Computed values

Ag6InSn in P-6m2, no. 187 by DFT-LDA => density of electronic states g(E) within roughly 0.2 eV on either side of the Fermi level 0.307 states/eV per atom
MnPtCuAl in F-43m, spins up-up-down-down by DFT (r2SCAN) (remark: doubtful) => energy difference ΔE with respect to the FM-initialised solution 65.09 meV per Mn atom
C18H12N6NiS4 in P-1, no. 2, at 4 GPa by r2SCAN+D3(BJ) => min. optical phonon freq. at Γ (imag. as negative) 52.86 cm^-1
Ba2TlNbO6 in R-3, +1.6% uniaxial strain along [0001] by DFT (r2SCAN) => E_strain 1.874 meV/atom, tension-positive uniaxial stress 2.514 GPa
Zn3Ga3Si2TaO14 in P321, no. 150 by hybrid DFT (HSE06) => average volume per atom 11.2 Å³/atom
Cd6S4SeTe in P3m1, no. 156 by PET-OMat-S (machine-learned potential) => average volume per atom 28.3 Å³/atom
SmAsO4 in I41/a by DFT (PBEsol) => average volume per atom 12.2 Å³/atom
Ti4AgAl5 in P4/mmm, +2.4% uniaxial strain along [001], other dimensions held by hybrid DFT (HSE06) => density of electronic states g(E) within roughly 0.2 eV on either side of the Fermi level 0.395 states/eV per atom